DFT results

According to PBEsol on HSE06 geometries, Li_Ga-Hᵢ in β-Ga₂O₃ (charge +1, spin 1, on the Ga site with 4 O at a mean 1.84 Å, about Cs symmetry, nucleus: H with 1 O at 0.97 Å, part of the defect, 3.39 Å from the atom with the most spin) has an isotropic ¹H HFCC a_iso of -0.33 MHz, an electron–nuclear dipolar coupling A_dip of ¹H (A∥ = A_iso + 2A_dip) of 0.91 MHz and a Voronoi atomic spin population ρ of 0.000 electrons.